First-principles data

monoclinic hafnium(IV) oxide, Nb-on-Hf substitution adjacent to an O monovacancy, charge -2, spin 1/2, on the O site with 4 Hf at a mean 2.20 Å, about C1 symmetry, nucleus: Hf with 6 O at 2.10 to 2.22 Å, 3.09 Å from the atom with the most spin / PBEsol on HSE06 geometries / N↑ − N↓ in the atom's Voronoi cell 0.035 electrons
β-carborundum, B-on-C substitution adjacent to a B-on-C substitution, 3C polytype, charge +1, spin 1/2, about Cs symmetry, nucleus: C with 4 Si at 1.84 to 1.91 Å, 3.14 Å from the atom with the most spin / r2SCAN on HSE06 geometries (remark: probably depends on the cell's size) / N↑ − N↓ in the atom's Voronoi cell 0.036 electrons